When cleavage through a sheet of Zn on Al sites in the (111) plane of Al (space group Fm-3m) (3.63 Zn per nm² or 1 per 4 primitive cells of the plane, neutral cell, cut between atomic planes 2.30 Å apart) is calculated with r2SCAN meta-GGA (remark: this method missed its lab check), the change in relaxed work of separation per Zn atom (bulk-to-surface segregation energy, negative if embrittling) is -0.09 eV and the relative change in relaxed cleavage energy compared with the pristine crystal is -2.7 %.